Q: What does r2SCAN+D3(BJ) give for the Sr_K defect in CuAuK4As2 in C2/m (sublattice concentration 1/16) (remark: doubtful)?
A: The net spin moment of the cell is 0.250 μB and the largest spin moment on one atom is 0.017 μB.

Q: What does DFT (PBEsol) give for the (001) Bi2NiO6 surface in P42/mnm (thickness t = 19.5 Å)?
A: The work function is 5.3 eV.

Q: What does hybrid DFT (HSE06) give for the Cd_Mg defect (site 2 of 2) in Sc9Mg3O2 in P-3m1 (sublattice concentration 1/6) (remark: doubtful: it includes the strain energy of another functional's geometry)?
A: The substitution energy is -0.8 eV.

Task: estimate the DFT (PBEsol) result for the C_i^{0} defect in Cu13Ni2 in P-1 (30 atoms/cell).
Answer: density of states within about 0.4 eV of the Fermi level 0.416 states/eV per atom